Simulation summary

compound; space group; case; theory; remark; result
hcp Al; P63/mmc; Au substituting for Al, 1 in 36; r2SCAN; doubtful; density of electronic states g(E) within roughly 0.4 eV on either side of the Fermi level 0.356 states/eV per atom
BaSb2Zn2; I4/mmm; Te substituting for Sb (TeSb), 1 in 10; WC; doubtful: it includes the strain energy of another functional's geometry; substitution energy -0.3 eV